Computed values

When wurtzite Zn0.67Mg0.33O with 2.08% of the anions replaced by Se (stress-free, Zn32Mg16O47Se SQS supercell, one configuration, monodomain) is calculated with r2SCAN+rVV10, the frozen-ion piezoelectric constant e33 is -0.48 C/m2, the ionic contribution to the piezoelectric coefficient e33 is 1.96 C/m2 and the C33 at fixed internal atomic coordinates is 289 GPa.
When wurtzite GaN co-doped with Ca (8.33% of cation sites) and Si (8.33% of cation sites) ((0001) growth plane, +2% biaxial strain, one quasi-random Ga40Ca4Si4N48 simulation cell, free of domain walls) is calculated with r2SCAN+rVV10, the frozen-ion piezoelectric constant e33 is -0.73 C/m2, the ionic contribution to the piezoelectric coefficient e33 is 1.86 C/m2 and the C33 at fixed internal atomic coordinates is 409 GPa.